First-principles data

[optB88-vdW//rev-vdW-DF2] PH₃* → PH₂* + H* on Mo(110) (remark: the same calculation in rev-vdW-DF2 missed its lab check; no saddle, as the path falls straight to the products; a reactant or product has no intact minimum; further bonds break past the saddle): maximum energy along the proposed reaction path, relative to the gas-phase reactant = -1.60 eV